First-principles data

At the r2SCAN level, a neutral vacant strontium site (Va_Sr) in Au4 Ga4 Sr3 (space group #71) (strontium chemical potential at its upper limit) shows a formation energy of 3.25 eV.

According to r2SCAN+rVV10, a neutral vacant tellurium site (Va_Te) in Ac1 Bi1 Te1 (space group #139) (tellurium chemical potential at its upper limit) has a formation energy of 2.97 eV.

According to r2SCAN, a neutral vacant copper site (Va_Cu) in Cd1 Cu2 S2 Se2 Sn1 (space group #5) (copper chemical potential at its upper limit) has a formation energy of 0.48 eV.

According to r2SCAN, a neutral vacant oxygen site (Va_O) in La3 O12 Sc4 Y1 (space group #6) (oxygen chemical potential at its upper limit) has a formation energy of 6.87 eV.

According to r2SCAN+rVV10, a neutral vacant gallium site (Va_Ga) in Ag2 Al1 Ga1 Se4 (space group #82) (gallium chemical potential at its upper limit) has a formation energy of 4.07 eV.

At the r2SCAN level, a neutral vacant nitrogen site (Va_N) in hexagonal ditantalum nitride (space group #162) (nitrogen chemical potential at its upper limit) shows a formation energy of 3.43 eV.

At the r2SCAN level, a neutral vacant carbon site (Va_C) in C3 Hf2 Nb1 (space group #164) (carbon chemical potential at its upper limit) shows a formation energy of 0.82 eV.

According to r2SCAN, a neutral vacant nitrogen site (Va_N) in As1 Hf3 N1 (space group #63) (nitrogen chemical potential at its upper limit) has a formation energy of 3.78 eV.

According to r2SCAN, a neutral vacant oxygen site (Va_O) in Ir1 Mg1 O4 (space group #14) (oxygen chemical potential at its upper limit) has a formation energy of 1.96 eV.

According to r2SCAN, a neutral vacant nitrogen site (Va_N) in Hf5 N5 Zr1 (space group #12) (nitrogen chemical potential at its upper limit) has a formation energy of 3.69 eV.

According to r2SCAN+rVV10, a neutral Ag vacancy in AgC6F5 (space group Cmcm) (Ag-rich) has a formation energy of 1.69 eV.

At the r2SCAN level, a neutral vacant silver site (Va_Ag) in Ag1 Ga1 Mg1 Te3 (space group #20) (silver chemical potential at its upper limit) shows a formation energy of 0.84 eV.

At the r2SCAN level, a neutral Si vacancy in cubic CaSiO3 perovskite (space group Pm-3m) (Si-rich) shows a formation energy of 12.60 eV.

According to r2SCAN, a neutral vacant carbon site (Va_C) in C3 V2 Zr2 (space group #12) (carbon chemical potential at its upper limit) has a formation energy of 2.32 eV.

At the r2SCAN level, a neutral vacant oxygen site (Va_O) in h-dysprosium manganite (oxygen chemical potential at its upper limit) shows a formation energy of 3.66 eV.

At the r2SCAN level, a neutral vacant nitrogen site (Va_N) in In1 Mn7 N2 (space group #123) (nitrogen chemical potential at its upper limit) shows a formation energy of 1.71 eV.